Computed values

Formula; Space group; Method; Theoretical minimum direct energy gap [eV]
alpha-BiB3O6; C2; r²SCAN; 4.96